Simulation summary

Within PBEsol, randomly placed Os atoms on Si sites in OsSi (Pm-3m) (6.1 per 100 lattice sites, or 12% of the Si sites, begun with parallel moments) (remark: relaxed without spin) is found to have a minimum Si–Si nearest-neighbor distance of 2.69 angstrom, a d_min(Si–Os) of 2.30 angstrom and a minimum Os–Os nearest-neighbor distance of 2.45 angstrom.